Computed values

CH3CH2CCHCCHCH on the Co/Si-terminated (110) surface of CoSi2 / rev-vdW-DF2 / minimum bond length from adsorbed-species carbon to surface silicon 1.87 angstrom / minimum bond length from adsorbed-species carbon to surface cobalt 2.08 angstrom / d_max(C-C) within the adsorbate 1.53 angstrom